* C$_{5}$As$_{4}$ in R3c: rev-vdW-DF2 directional harmonic mean hole mass ⟨1/m$_{h}$*⟩⁻¹ 0.713 m₀
* KNa$_{2}$PO$_{4}$ in I$\bar{4}$2m: r²SCAN (remark: doubtful) directional harmonic mean hole mass ⟨1/m$_{h}$*⟩⁻¹ 4.465 m₀
* SrB2PbO6 in R-3: EV93 directional harmonic mean hole mass ⟨1/m$_{h}$*⟩⁻¹ 2.491 m₀
* C$_{2}$H$_{10}$N$_{2}$O$_{5}$ in P2$_{1}$2$_{1}$2, +2.4% biaxial strain in the (100) plane, other dimensions held: r²SCAN+D3(BJ) (remark: doubtful) directional harmonic mean hole mass ⟨1/m$_{h}$*⟩⁻¹ 4.818 m₀